Simulation summary

According to dielectric-dependent range-separated hybrid r²SCAN, Ca_Mo defect in a free-standing 2H-MoS2 monolayer (remark: such values missed their lab check) has a transition level above valence band (-1/-2) of 2.34 eV, a transition level below conduction band (-1/-2) of 0.41 eV and a transition level relative to the vacuum level (-1/-2) of -4.32 eV. According to HSE06 hybrid DFT, Cu on Hf's site in HfSiO4 (space group I41/amd) (net spin 1 μB at charge -2 and 0 μB at charge -3) has a transition level above valence band (-2/-3) of 5.28 eV and a transition level below conduction band (-2/-3) of 1.96 eV. According to HSE06 hybrid DFT, Cd_W defect in a free-standing 2H-WS2 monolayer (remark: such values missed their lab check) has a transition level above valence band (+1/0) of 0.30 eV, a transition level below conduction band (+1/0) of 2.06 eV, a transition level relative to the vacuum level (+1/0) of -5.81 eV, a transition level above valence band (0/-1) of 1.31 eV, a transition level below conduction band (0/-1) of 1.05 eV and a transition level relative to the vacuum level (0/-1) of -4.80 eV. According to DD-RSH-CAM, the point defect Co_i in ordered Ga0.5Al0.5Sb (space group P-4m2, No. 115) (ordered phase of the alloy) (remark: a lower state may be missing; spin-orbit coupling matters here, and is left out; less sure for a partly filled d or f shell; a charge may not be stable; this method missed its lab check) has a transition level above valence band (+2/+1) of 0.01 eV and a transition level below conduction band (+2/+1) of 1.15 eV. At the DD-RSH-CAM level, the point defect Cd_B in Al7 B1 N8 (space group Cm, No. 8) (ordered phase of the alloy) (remark: a charge may not be stable; this method missed its lab check) shows a transition level above valence band (+1/0) of 0.53 eV, a transition level below conduction band (+1/0) of 5.37 eV, a transition level above valence band (0/-1) of 1.22 eV and a transition level below conduction band (0/-1) of 4.67 eV. According to r²SCAN with HSE06 band edges, the point defect Cr_Y in yttrium aluminum garnet (YAG) (remark: less sure for a partly filled d or f shell; the host's gap may be too narrow; this method missed its lab check) has a transition level above valence band (+1/0) of 1.70 eV, a transition level below conduction band (+1/0) of 4.55 eV, a transition level above valence band (0/-1) of 4.26 eV and a transition level below conduction band (0/-1) of 1.99 eV. At the HSE06 + a hydrogenic model with r²SCAN's band mass level, Se on As's site in In3AlAs4 (space group P-43m) (an ordered alloy) (remark: spin-orbit coupling matters here, and is left out; this method missed its lab check) shows a transition level above valence band (+1/0) of 1.04 eV and a transition level below conduction band (+1/0) of 0.00 eV. At the G0W0 from r²SCAN + r²SCAN relaxation energies level, the point defect Au_Ti in rhombohedral barium titanate (remark: spin-orbit coupling matters here, and is left out; less sure for a partly filled d or f shell; a charge may not be stable; the host's gap is unsure; not converged with the cell's size; not checked against measurements) shows a transition level above valence band (+1/0) of 1.65 eV. According to HSE06 hybrid DFT, La_Al–O_i in alpha-alumina (space group R-3c, No. 167) (most stable geometry for each charge state) (remark: not checked against measurements) has a transition level above valence band (0/-2) of 4.29 eV, a pressure coefficient of the transition level's height above the valence band (0/-2) of 7 meV/GPa and a pressure coefficient of the transition level's depth below the conduction band (0/-2) of 45 meV/GPa. At the HSE06 hybrid DFT level, the point defect Ru_i in cubic dysprosium oxide (remark: a lower state may be missing; less sure for a partly filled d or f shell; the host's gap may be too narrow; this method missed its lab check) shows a transition level above valence band (+1/0) of 4.15 eV, a transition level below conduction band (+1/0) of 1.31 eV, a transition level above valence band (0/-2) of 4.89 eV and a transition level below conduction band (0/-2) of 0.57 eV. At the HSE06 hybrid DFT level, the point defect Ru_Al in ordered AlSb0.75As0.25 (space group P-43m, No. 215) (ordered phase of the alloy) (remark: spin-orbit coupling matters here, and is left out; less sure for a partly filled d or f shell) shows a transition level above valence band (+1/0) of 0.40 eV, a transition level below conduction band (+1/0) of 1.02 eV, a transition level above valence band (0/-1) of 1.07 eV and a transition level below conduction band (0/-1) of 0.35 eV. According to HSEsol, Zr_Y–V_O in cubic yttrium oxide (space group Ia-3, No. 206) (most stable geometry for each charge state) (remark: the spin is unsure; not checked against measurements) has a transition level above valence band (0/-1) of 5.34 eV, a pressure coefficient of the transition level's height above the valence band (0/-1) of 20 meV/GPa and a pressure coefficient of the transition level's depth below the conduction band (0/-1) of 7 meV/GPa. At the HSE06 hybrid DFT level, Al_Si–B_Si in 4H-silicon carbide (most stable geometry for each charge state) (remark: not checked against measurements) shows a transition level above valence band (0/-1) of 0.45 eV, a pressure coefficient of the transition level's height above the valence band (0/-1) of 1 meV/GPa and a pressure coefficient of the transition level's depth below the conduction band (0/-1) of 1 meV/GPa. At the HISS level, W_In–O_i in IGZO (space group P2/m, No. 10) (ordered-cation cell, In site, coordination number 6 (O), d_avg = 2.19 Å, M = 1 μB (q = +2), M = 0 μB (q = +1), metastable at q = +2) (remark: one charge is never the lowest (negative U); this method missed its lab check) shows a transition level above valence band (+2/+1) of 1.03 eV and a transition level below conduction band (+2/+1) of 3.02 eV. According to r²SCAN+rVV10 on r²SCAN geometries, an extra Tl atom in fluorosilicate glass (SiOF) with 7% F (mean over cells' lowest sites) (remark: not checked against measurements; the glass is a bond-switching model) has a transition level above valence band (+1/0) of 5.29 eV. According to HISS, the point defect Ta_i in wurtzite gallium nitride (net magnetization 1 μB (q = +2), 0 μB (q = +1), metastable geometry for q = +1) (remark: the same atoms are lower as another defect; this method missed its lab check) has a transition level above valence band (+2/+1) of 3.67 eV and a transition level below conduction band (+2/+1) of 0.39 eV. At the DD-RSH-CAM level, the point defect Li_Zr in PZT 50/50 (space group R3m, No. 160) shows a transition level above valence band (0/-3) of 1.12 eV and a transition level below conduction band (0/-3) of 3.29 eV. At the DD-RSH-CAM level, the point defect Li_i in ordered Hf0.5Zr0.5O2 (space group P2_1, No. 4) (ordered phase of the alloy) (remark: the carriers may be the host's own; a lower state may be missing; this method missed its lab check) shows a transition level above valence band (+1/0) of 5.76 eV and a transition level below conduction band (+1/0) of 0.96 eV. According to rev-vdW-DF2, the in-layer Si interstitial in free-standing WSi2N4 monolayer (remark: such values missed their lab check) has a transition level above valence band (+2/+1) of -0.57 eV, a transition level below conduction band (+2/+1) of 2.65 eV and a transition level relative to the vacuum level (+2/+1) of -5.91 eV. According to DD-r²SCAN, the point defect Ta_Cd in zinc-blende cadmium telluride (space group F-43m, No. 216) (spin state with total moment 1 μB for defect charge +2 and 2 μB for defect charge +1) has a transition level above valence band (+2/+1) of 0.52 eV and a transition level below conduction band (+2/+1) of 1.28 eV. According to PBEsol on r²SCAN geometries, an extra Sn atom in hydrogenated amorphous silicon carbonitride (SiCN:H) with 21% H (mean over cells' lowest sites) (remark: not checked against measurements; the glass is a bond-switching model; the guest binds to a flaw of the glass in some cells; this method may prefer other sites) has a transition level above valence band (+2/0) of 1.00 eV. According to DD-r²SCAN, F_O–Fe_Ga in β-gallium oxide (most stable geometry for each charge state) (remark: not checked against measurements) has a transition level above valence band (+1/0) of 3.87 eV, a pressure coefficient of the transition level's height above the valence band (+1/0) of 15 meV/GPa and a pressure coefficient of the transition level's depth below the conduction band (+1/0) of 30 meV/GPa. At the DD-r²SCAN level, Mg_C–Si_C in carbon (space group Fd-3m, No. 227) (most stable geometry for each charge state) shows a transition level above valence band (+1/0) of 0.25 eV, a pressure coefficient of the transition level's height above the valence band (+1/0) of -5 meV/GPa and a pressure coefficient of the transition level's depth below the conduction band (+1/0) of 10 meV/GPa. According to DD-RSH-CAM, the point defect C_i in gamma-indium monoselenide (remark: a lower state may be missing; this method missed its lab check) has a transition level above valence band (+1/0) of 0.17 eV, a transition level above valence band (0/-1) of 0.75 eV and a transition level below conduction band (0/-1) of 0.69 eV.